DFT results

Within HSE06, the neutral Hᵢ defect in Hf₃Co₂Ni₂Si₅ [#25] (24-atom cell, from the pure elements) (remark: doubtful: it includes the strain energy of another functional's geometry) is found to have a formation energy E_f of 0.10 eV.
The neutral v_Co defect in CoNi₂AgAl₄ [#123] (32-atom cell, from the pure elements) was studied in SevenNet-0 (machine-learned potential), where its formation energy E_f equals 0.75 eV.
Within PBEsol, the neutral v_Te defect (next to 3 Hf) in a sheet of Hf₂TiTe₆ (27-atom cell, from the pure elements) is found to have a formation energy E_f of 2.60 eV.
Within r²SCAN, the neutral v_O defect (next to 1 As and 2 Co) in CoAsO₄ [#30] (48-atom cell, from the pure elements) is found to have a formation energy E_f of 3.57 eV.
Within mBEEF, the neutral v_Sn defect in La₅Sn₂O₁₂ [#12] (38-atom cell, from the pure elements) (remark: doubtful: it includes the strain energy of another functional's geometry) is found to have a formation energy E_f of 9.99 eV.
The neutral Mg_Pd defect in Mg₃Pd [#185] (24-atom cell, Pd-rich) was studied in HSE06 (remark: doubtful: it includes the strain energy of another functional's geometry), where its formation energy E_f equals 3.26 eV.
The neutral Mg_Pt defect (site 5 of 5) in Mg₃ScPt₁₂ [#123] (32-atom cell, from the pure elements) was studied in PBEsol, where its formation energy E_f equals -0.96 eV.
Within AM05, the neutral Y_Al defect in YAlSn₂ [#123] (32-atom cell, from the pure elements) (remark: doubtful: it includes the strain energy of another functional's geometry) is found to have a formation energy E_f of -0.97 eV.
Within HSE06, the neutral Yᵢ defect in Chevrel-phase YMo₆Se₈ (30-atom cell, from the pure elements) (remark: doubtful: it includes the strain energy of another functional's geometry) is found to have a formation energy E_f of -1.50 eV.
Within LDA, the neutral v_Pt defect (next to 1 Ni, 8 Pt and 3 Zn) in Pt₆NiZn₂ [#69] (27-atom cell, from the pure elements) (remark: doubtful: it includes the strain energy of another functional's geometry) is found to have a formation energy E_f of 2.12 eV.
Within HSE06, a neutral N vacancy (next to 4 Al) in AlBN2 [P-4m2] (32-atom cell, from the pure elements) (remark: doubtful: it includes the strain energy of another functional's geometry) is found to have a formation energy E_f of 5.22 eV.
Within r2SCAN+D3(BJ), a neutral Cl vacancy in VCl3 [P-31m] (24-atom cell, V-rich) is found to have a formation energy E_f of 0.39 eV.
The neutral v_N defect in Y₃GaN [#63] (30-atom cell, from the pure elements) was studied in r²SCAN, where its formation energy E_f equals 4.17 eV.
Within HSE06, the neutral Ag_Au defect in Mg₃AuAg₂ [#164] (36-atom cell, from the pure elements) (remark: doubtful: it includes the strain energy of another functional's geometry) is found to have a formation energy E_f of 0.83 eV.
Within PET-OMat-S (machine-learned potential), the neutral Sc_Zn defect (site 4 of 4) in Mg₃ScZn₈ [#156] (36-atom cell, from the pure elements) is found to have a formation energy E_f of 0.41 eV.
The neutral v_Au defect in Au [#166] (27-atom cell, from the pure elements) was studied in rVV10, where its formation energy E_f equals 0.44 eV. As measured, Au (fcc, Fm-3m) has a vacancy formation energy of 0.94 eV (monovacancy, quenching).
The neutral v_Zn defect (site 2 of 6) in Zn₂SSe [#8] (24-atom cell, from the pure elements) was studied in PBEsol, where its formation energy E_f equals 3.07 eV.
Within PBEsol, a neutral Al vacancy (site 2 of 2) in Ti2NbRu6Al3 [C2/m] (24-atom cell, from the pure elements) is found to have a formation energy E_f of 5.05 eV.
A neutral La vacancy in LaNiAl4Ge2 [R-3m] (32-atom cell, from the pure elements) was studied in PBEsol, where its formation energy E_f equals 4.05 eV.
A neutral Mo-on-W antisite in WMoAs2Br2 [P3m1] (24-atom cell, from the pure elements) was studied in rev-vdW-DF2, where its formation energy E_f equals -0.59 eV.
The neutral v_I defect in Rb₃OI [#194] (30-atom cell, from the pure elements) was studied in MACE-MPA-0 (machine-learned potential), where its formation energy E_f equals 3.58 eV.
A neutral O vacancy (site 3 of 4) in LiFeSiO4 [Pc] (28-atom cell, from the pure elements) was studied in HSE06, where its formation energy E_f equals 5.62 eV.
The neutral Y_Rh defect in Y₃Rh₂AgIn₃ [#157] (27-atom cell, from the pure elements) was studied in HSE06 (remark: doubtful: it includes the strain energy of another functional's geometry), where its formation energy E_f equals 2.77 eV.
The neutral v_Ge defect in Ti₃TaGe₂Si₆ [#21] (24-atom cell, from the pure elements) was studied in HSE06 (remark: doubtful: it includes the strain energy of another functional's geometry), where its formation energy E_f equals 2.26 eV.